DFT results

According to PET-MAD-S 1.6 (machine-learned potential), tetragonal ordered Hf0.75Zr0.25O2 (space group P-4m2) (under biaxial strain of -0.5% in the (100) plane) has an energy relative to the unstrained cell of 0.470 meV/atom and a mean in-plane stress, positive in tension of -1.480 GPa.

According to PET-OMat-S (machine-learned potential), monoclinic ordered NiSi0.25Ge0.75 (space group Pm) (under +1.2% shear between [001] and [010]) has an energy relative to the unstrained cell of 0.424 meV/atom and a shear stress of 0.858 GPa.